Computed values

[SevenNet-0 (machine-learned potential)] tetragonal strontium magnesium tungstate, -3.6% biaxial strain parallel to (001): E(ε) − E(0) = 21.88 meV/atom, mean biaxial stress (tension positive) = -7.847 GPa